Simulation summary

AlBiNi₃ (#187) by MACE-MPA-0 (machine-learned potential) (remark: without LO-TO splitting) -> maximum zone-center phonon frequency (no LO-TO splitting) 287 cm-1
Cs2AgScCl6 (P4/mmm) by PET-MAD-S 1.6 (machine-learned potential) -> C44 9.27 GPa, Voigt-Reuss-Hill Poisson ratio ν_VRH 0.264, longitudinal sound speed in the polycrystalline material 3.333 km/s, vt (polycrystal) 1.889 km/s, ΘD (elastic) 202.0 K